Task: estimate the DFT-PBEsol result for the copper hafnium tungsten oxide Cu₂HfWO₆ (#148) (remark: doubtful).
Answer: mh* (harmonic average over directions) 2.125 m_0

Task: estimate the DFT-r2SCAN result for the magnesium aluminum nitride Mg₃Al₂N₄ (#15) (+2.4% [100] uniaxial strain, lateral dimensions fixed) (remark: doubtful).
Answer: mh* (harmonic average over directions) 0.827 m_0

Task: estimate the DFT (LDA) result for the indium gallium phosphide InGa₃P₄ (#8).
Answer: mh* (harmonic average over directions) 0.184 m_0

Q: What does AM05 give for Sn2Ge2SeTe3 (Cm) (+1.6% uniaxial strain along [001], other dimensions held) (remark: doubtful)?
A: The mh* (harmonic average over directions) is 0.319 m_0.

Q: What does DFT-r2SCAN give for the indium scandium aluminum nitride In₂ScAlN₄ (#8) (+2% [100] uniaxial strain, lateral dimensions fixed)?
A: The mh* (harmonic average over directions) is 1.456 m_0, the elastic strain energy is 3.918 meV/atom and the uniaxial normal stress (compression negative) is 4.771 GPa.

Task: estimate the r²SCAN+D3(BJ) result for the lutetium aluminum niobium oxide Lu₄AlNbO₁₀ (#9) (under biaxial strain of +3% in the (001) plane).
Answer: mh* (harmonic average over directions) 3.534 m_0

Q: What does WC give for cubic TiBaO₃?
A: The mh* (harmonic average over directions) is 1.127 m_0.

Task: estimate the DFT-r2SCAN result for Ga₈P₃As₅ (#3) (uniaxially strained by -0.75% along [100]).
Answer: mh* (harmonic average over directions) 0.179 m_0, elastic strain energy 0.542 meV/atom and uniaxial normal stress (compression negative) -1.011 GPa